Computed values

tetragonal ordered Hf₀.₇₅Zr₀.₂₅C(110) surface in P4/mmm, film 11.6 angstroms in thickness by GGA-PBEsol => surface formation energy 1.9 J/m2
rhombohedral AlPt₆Ba₂P in R-3m by OFR2 => DOS within ~0.2 eV of EF 0.407 states/eV per atom
monoclinic Al₇Mg₂Ca₃ in C2/m by PET-MAD-S 1.6 (machine-learned potential) => Hill-averaged shear modulus GH 34.06 GPa, VRH Young's modulus 84.33 GPa, polycrystalline Poisson's ratio ν (Hill average) 0.238, polycrystalline longitudinal elastic wave velocity vl 6.554 km s⁻¹, S-wave velocity of the polycrystalline material 3.844 km s⁻¹, Debye temperature ΘD from the average sound velocity 456.5 K
HfZr2N in R-3m, C substituting for N, 1 in 7 by GGA-PBEsol => DOS within ~0.4 eV of EF 0.975 states/eV per atom
Sr2CeIrO6 in P21/c by HSE06 hybrid DFT => DOS within ~0.4 eV of EF 0.012 states/eV per atom
tetragonal Pd₉Nb₂Sb in P4/mmm, neutral vacant Pd site (site 2 of 4), pure-element reservoirs, 24-atom supercell by GGA-PBEsol => E_form 2.4 eV
La3SnO3 in P-1, Se substituting for O (site 3 of 3), 1 in 12 by GGA-PBEsol (remark: doubtful) => DOS within ~0.4 eV of EF 0.238 states/eV per atom
orthorhombic Al₅Ru₆P in Immm by r2SCAN meta-GGA => calculated band-gap energy 0.0 eV